Computed values

- CrPt6Bi (space group P4/mmm, No. 123): r²SCAN formation energy -0.15 eV/atom
- In4Al3Sb2As5 (space group R3m, No. 160): r²SCAN formation energy -0.37 eV/atom
- Mo4AlSn (space group I422, No. 97): HSE06 formation energy 0.34 eV/atom
- PbHgSeTe (space group P2/m, No. 10): PET-MAD-S 1.6 (machine-learned potential) formation energy -0.32 eV/atom